## GeSi3 in Cm, -3% biaxial strain in the (001) plane, other dimensions held
GFN1-xTB (tight binding) results
strain energy: 27.83 meV atom⁻¹
average in-plane stress (tensile positive): -7.106 GPa

## SnSi2Ge3 in P3m1, -1.5% uniaxial strain along [1-100], other dimensions held
GGA-PBEsol results
strain energy: 2.319 meV atom⁻¹
tension-positive uniaxial stress: -2.010 GPa

## P2TeO8 in Pnnm, +4.5% biaxial strain in the (001) plane
GGA-PBE results
strain energy: 13.68 meV atom⁻¹
average in-plane stress (tensile positive): 4.152 GPa

## rhombohedral Fe6LiGe3Si in R3m, -1.2% uniaxial strain along [0001]
GGA-PBEsol results
remark: doubtful: it includes the strain energy of another functional's geometry
strain energy: -2.759 meV atom⁻¹

## orthorhombic GaCuAsBr in I2_12_12_1, +2.25% shear strain between [100] and [010]
MACE-MPA-0 (machine-learned potential) results
strain energy: 0.811 meV atom⁻¹
shearing stress: 0.467 GPa

## rutile SnO2 in P42/mnm, +2% biaxial strain in the (001) plane
MACE-MPA-0 (machine-learned potential) results
strain energy: 7.910 meV atom⁻¹
average in-plane stress (tensile positive): 4.914 GPa

## tetragonal Zn3S2Te in I-4m2, -3% biaxial strain in the (001) plane
GGA-PBE results
strain energy: 10.81 meV atom⁻¹
average in-plane stress (tensile positive): -2.586 GPa

## Ba2ZrTiO6 in Amm2, -1.5% biaxial strain in the (001) plane
PET-OMat-S (machine-learned potential) results
strain energy: 6.028 meV atom⁻¹
average in-plane stress (tensile positive): -4.544 GPa